Compound & System & Method & Remark & Result \\
\hline
vitreous AlN & reaction Al-N + NH3 → Al-NH2 + H-N of one molecule with one Al-N bond, for one 2.06 Å bond chosen for a low-energy transition state, attacked Al bonded to 5 N, leaving N bonded to 4 Al at 99°, 116° and 137° to that bond & PBE0-D3(BJ) on r²SCAN+rVV10 geometries & barely checked against measurements; a learned potential made the glass; other bonds change too; probably about 0.2 eV too low, to judge by coupled cluster on molecules; the search is unsure in glasses with a metal & transition-state energy (relative to the free gas and the empty glass) 0.35 eV \\
amorphous Al2O3 surface with an OH density of 7.2 nm⁻² & reaction O-H* + Mo(PhEt)2 → O-Mo(PhEt)(PhEt·H)* (Mo(PhEt)2 = bis(ethylbenzene)molybdenum) at a full inhibitor layer of bis(dimethylamino)dimethylsilane (bound by SiMe2(NMe2)2 + H* → SiC4H12N* + C2H7N; 1.8 per nm²), lateral cell area 1.11 nm², under 10 Pa of gas & transition-state theory on HSE06-D3(BJ)//r²SCAN+rVV10 & not checked against measurements; a spectator ligand has slipped on or left its metal; an unconfirmed saddle; crowded by its periodic images; one patch of a glass that a learned potential made; the slab has a lower form; with estimated vibrations & log10 of the rate constant of the reaction from the adsorbed state in s⁻¹ (250 °C) -19.4 \\